| Compound | Case | Method | Remark | Result |
|---|---|---|---|---|
| (100) silicon with a 2×1 dimer reconstruction and every dimer atom singly F-terminated | etch step (*Si)2(*SiF)SiF + HF(g) → (*Si)(*SiF)SiF2 + *SiH (HF breaking the Si-Si back bond; doped with P; P in place of a subsurface Si, two bonds from the site), supercell cross-section 1.18 nm² | transition-state theory on rev-vdW-DF2//r2SCAN+rVV10 | r2SCAN+rVV10 missed its lab check on barriers; a state is metallic, and so sensitive to the k-mesh; for very heavy doping, and the dopant's effect is uncertain by about 0.1 eV | log₁₀ of the barrier-crossing rate (s⁻¹ per free site) from the gas phase at 25 °C and 1 Torr -15.8; log₁₀ of the barrier-crossing rate (s⁻¹ per free site) from the gas phase at 250 °C and 1 Torr -7.7; log₁₀ of the barrier-crossing rate (s⁻¹ per free site) from the gas phase at 600 °C and 1 Torr -3.3; log10 of the forward rate constant (s⁻¹) at 25 °C, starting from the adsorbed reactant -12.2; log10 of the forward rate constant (s⁻¹) at 250 °C, starting from the adsorbed reactant -1.7; log10 of the forward rate constant (s⁻¹) at 600 °C, starting from the adsorbed reactant 3.9 |
| SiO2(101) surface in the α-cristobalite phase with a silanol number of 4.9 OH/nm² (single silanols) | etch step (*O)Si(CH3)3 + H2O(g) → *OH + Si(CH3)3(OH)(g) (H2O breaking the last Si-O back bond), supercell cross-section 1.63 nm² | transition-state theory on RPBE//r2SCAN+rVV10 | r2SCAN+rVV10 missed its lab check on barriers | log₁₀ of the barrier-crossing rate (s⁻¹ per free site) from the gas phase at 25 °C and 1 Torr -24.7; log₁₀ of the barrier-crossing rate (s⁻¹ per free site) from the gas phase at 250 °C and 1 Torr -13.7; log₁₀ of the barrier-crossing rate (s⁻¹ per free site) from the gas phase at 600 °C and 1 Torr -7.7 |
| strained Si0.5Ge0.5(001)-(2×1):H, lattice-matched in plane to Si (strain −2.0%) | reaction SiH4(g) + H* → SiH3* + H2(g) (exchange with a surface group; the molecule's Si atom gives one of its own H atoms to the leaving group, and takes the surface's) at a surface Si atom, periodic surface cell, 2.36 nm² | transition-state theory on HSE06-D3(BJ)//r2SCAN+rVV10 | not checked against measurements; one random arrangement of the alloy | log10 r (r in s⁻¹ per free site), from the gas phase at 1 Torr and 400 °C -10.6; log10 r (r in s⁻¹ per free site), from the gas phase at 1 Torr and 600 °C -6.8; log10 r (r in s⁻¹ per free site), from the gas phase at 1 Torr and 800 °C -4.4; log10 r (r in s⁻¹ per free site), from the gas phase at 1 Torr and 1000 °C -2.7; base-10 logarithm of the rate constant (s⁻¹) at 400 °C, with the adsorbed state as the initial state -4.0; base-10 logarithm of the rate constant (s⁻¹) at 600 °C, with the adsorbed state as the initial state 0.1 |